* monoclinic Pd₂CuAu₄ (space group C2/m): r2SCAN elastic constant C44 47.2 GPa, elastic constant C55 32.4 GPa, elastic constant C66 53.4 GPa, elastic constant C15 -17.2 GPa, elastic constant C25 1.4 GPa, elastic constant C35 17.4 GPa
* tetragonal K₂CuIBr₆ (space group I4/mmm): r2SCAN+rVV10 shifted to the HSE06 gap computed absorption onset energy minus bandgap 0.10 eV, absorption threshold for vertical transitions at α = 10 μm⁻¹ 0.93 eV, 589 nm absorption coefficient due to k-conserving transitions 50 per μm, ideal solar cell efficiency for a 0.5 μm thick absorber with direct absorption only 17.0 %
* tetragonal Ba₈Pd₅Ag (space group I-4): r2SCAN bare plasma frequency ω_pl 2.03 eV, r.m.s. Fermi speed 2.64 ×10⁵ m/s, product of resistivity and mean free path 37.5 ×10⁻¹⁶ Ω m², lowest plasma frequency ω_p 2.01 eV, highest plasma frequency ω_p in any direction 2.04 eV, product of resistivity and electron mean free path along the most favourable axis 37.1 ×10⁻¹⁶ Ω m²
* monoclinic Bi₆ZrO₈(PO₄)₂ (space group C2): r2SCAN elastic constant C46 2.0 GPa
* monoclinic Zr₃Ti₂TaN₆ (space group C2/m): r2SCAN ε″ (interband, 0.5 eV) 70, ε″ (interband, 0.75 eV) 23, ε″ (interband, 1 eV) 10, ε″ (interband, 1.25 eV) 6.2, ε″ (interband, 1.5 eV) 4.6, ε″ (interband, 2 eV) 3.2
* trigonal MgRuIrO₆ (space group P-31c): r2SCAN E_form -1.35 eV/atom
* triclinic C₁₈H₁₆FN (space group P-1): r2SCAN+rVV10 shifted to the HSE06 gap zero-frequency electronic refractive index 1.79, ε_∞ 3.19, index of refraction at 589 nm 1.83, long-wavelength birefringence 0.295, birefringence Δn at 589 nm 0.332, constringence 24
* monoclinic Rh₇Pt₅ (space group C2/m): r2SCAN (remark: metallic, and in good metals electrons carry most of the heat) bulk-to-shear modulus ratio 2.23, longitudinal elastic wave velocity (v_l) 5.22 km/s, S-wave velocity V_S 2.77 km/s, v_m 3.09 km/s, T_D 379 K, κ_L,min 1.0 W/(m K)
* RbBaAsS4 (space group P21/m): r2SCAN+rVV10 E_form -1.25 eV/atom
* monoclinic RbYCl₄ (space group C2/c): r2SCAN+rVV10 m_h* (16° from a) 1.8 mₑ, hole mass along the b-axis 7.0 mₑ, hole mass 16° off the ab-plane normal 10 mₑ
* trigonal Mg(NO₃)₂ (space group P-3m1): r2SCAN+rVV10 average volume per atom 12.2 A^3/atom
* orthorhombic Sc₂Pt₂In (space group Immm): r2SCAN average interband ε₂ between 800 and 2500 nm 27